Computed values

With r2SCAN meta-GGA, we obtain for an In atom (bonded to 4 O; to 5 O without the defect; 2.67 Å from the defect) at an O vacancy holding one H (charge -1; as H on metal; the missing O was bonded to 3 In and 1 Zn; nearest metals In at 2.0 Å, In at 2.0 Å, Zn at 2.3 Å, In at 2.7 Å and Zn at 3.2 Å) in amorphous In-Ga-Zn-O (In:Ga:Zn = 4:2:3) (remark: such values missed their lab check, which had only other elements; a learned potential made the glass; it may ionize in a larger cell; metals trap two of the electrons, and in HSE06 such forms are almost never as stable as charge +1; the sign means little, as η is near 1) a ¹¹⁵In quadrupole coupling C_Q (eQV_zz/h) of -106 MHz and an EFG tensor asymmetry of 0.99.
Calculations on C on Si's site next to S on O's site in α-quartz SiO2 (P3221) (charge -1, spin 1/2, about C1 symmetry, nucleus: Si with 4 O at 1.60 to 1.62 Å, 2.92 Å from the atom with the most spin) with PBEsol on HSE06 geometries (remark: a lower, rearranged state exists; the isotropic part lacks core polarization) yield an isotropic hyperfine interaction with the ²⁹Si nucleus of -42.1 MHz and an A_dip(²⁹Si) (A∥ = A_iso + 2A_dip) of -3.38 MHz.
With r2SCAN on r2SCAN+rVV10 geometries, we obtain for an N atom (bonded to 2 N, and to Zr of the surface) of intact adsorbed benzotriazole on hydroxylated monoclinic ZrO2(-111) surface (4.5 bridging OH/nm²) (coverage 0.75 per nm²) (remark: at best metastable, as a reacted form is lower; a bond of the surface opens) a ground-state QTAIM charge of N of -0.22 e, a Bader charge of N with the core hole (hole charge included) of -0.46 e and a screening electrons gained by the adsorbate with the core hole (Bader count, which overstates charge transfer) of 0.13.
Calculations on an O atom (bonded to 3 Ga; 1.86 Å from the defect) at interstitial H (charge +1; as a hydroxyl; nearest metals Ga at 2.5 Å, Ga at 2.5 Å, Ga at 2.7 Å, Ga at 2.9 Å and Ga at 3.1 Å) in amorphous Ga2O3 with r2SCAN meta-GGA (remark: not checked against measurements; a learned potential made the glass; without the cell's charged background, about 0.2 eV higher per unit of positive charge; with the core hole its sign may differ) yield an initial-state O 1s binding energy relative to the average for oxygen in the defect-free film of 0.17 eV and an initial-state O 1s core-level shift (CLS) from the same atom's binding energy in the pristine structure of 0.35 eV.
With TASK on r2SCAN geometries, we obtain for AlSb (F-43m) at a substitutional O doping level of 2.7×10²⁰ cm⁻³ (Sb-site dopant fraction x = 1.56%) (periodic array of neutral dopants, at the undoped r2SCAN+rVV10 lattice, site symmetry 3m, no spin-orbit coupling) (remark: not checked against measurements) a theoretical mean energy of the minority-spin in-gap impurity band above the valence band maximum of 1.63 eV, a theoretical minority-spin in-gap impurity band minimum (energy above the VBM) of 1.28 eV, a theoretical top of the spin-down (minority) in-gap impurity band, referenced to the valence band top of 1.79 eV, an occupation of the minority-spin impurity band in the band gap of 0.0 %, a fraction of the minority-spin in-gap impurity band localized on O of 8 % and a proportion of the impurity-induced minority-spin gap states on the oxygen atom's nearest neighbours of 24 %.
With ωB97M-V//ωB97X-D3(BJ), we obtain for the gas-phase PtF6···SiH2Cl2 adduct formed prior to ligand exchange to PtHF5 and SiHCl2F (triplet) (remark: not checked against measurements; strong spin-orbit coupling is left out) a 298 K enthalpy referenced to the isolated reactants of -6.7 kJ mol⁻¹.
Calculations on HfO2:(Ba,Mo) in the polar Pca2₁ phase, on 3.12% and 3.12% of cation sites respectively (stress-free, one quasi-random Hf30BaMoO64 cell, lowest unconstrained path found for polarization reversal in 32 formula units) with DFT (PBEsol) (remark: not checked against measurements) yield a polarization reversal barrier of 35.3 meV per formula unit.
Calculations on an O atom (bonded to 4 Zn at 1.95 to 2.06 Å) in amorphous gallium zinc oxide with an atomic Ga:Zn ratio of 1:1 (defect-free, quenched sample 7) with HSE06 on r2SCAN geometries (remark: such values missed their lab check; a learned potential made the glass) yield a ¹⁷O quadrupole coupling C_Q (eQV_zz/h) of -1.46 MHz.
With rev-vdW-DF2//r2SCAN+rVV10, we obtain for the removal of one surface atom as AlBr3(g) on initially bare Al(100), after adsorbing 6.3 Br per nm² (1.27 nm² cell) (remark: not checked against measurements; a rebuilt layer, which a real surface needn't reach; an upper bound) an E_rem, lowest value among the sites found, any ligands sourced from the surface of 1.73 eV.
Calculations on gaseous Co(PF3)2 (name: bis(trifluorophosphine)cobalt) with G0W0@ωB97X-D3(BJ)//ωB97X-D3(BJ) (remark: not checked against measurements) yield a binding energy of occupied level 1 counted down from the HOMO, degenerate levels counted once of 7.1 eV, a binding energy of occupied level 2 counted down from the HOMO, degenerate levels counted once of 7.6 eV, a binding energy of occupied level 3 counted down from the HOMO, degenerate levels counted once of 8.0 eV, a binding energy of occupied level 4 counted down from the HOMO, degenerate levels counted once of 8.0 eV, a binding energy of occupied level 5 counted down from the HOMO, degenerate levels counted once of 8.1 eV and a binding energy of occupied level 6 counted down from the HOMO, degenerate levels counted once of 8.4 eV.
With HSE06 ΔSCF on r2SCAN+rVV10 geometries, we obtain for a Cl atom (bonded to Hf; one of 4 alike) of intact adsorbed HfCl4 on fluorine-passivated anatase TiO2(101), 5.2 terminal + 5.2 bridging F per nm² (coverage 0.86 per nm²) (remark: its lab check passed, but had no case like this) a BE(Cl 2p3/2) relative to E_vac of the surface prior to adsorption (single-line experimental calibration) of 204.51 eV.
With RPBE//rev-vdW-DF2, we obtain for the reaction RhCp(CO)2* → Rh(CO)2* + (Cp)* on Rh(211) precovered with 7.3 CO per nm² (1.78 nm² cell) (remark: the barrier may be too high, as the path starts above the reactants' lowest state; the clean surface's value is doubtful) a change in apparent activation energy relative to the clean surface, both measured from the gas phase of 3.33 eV.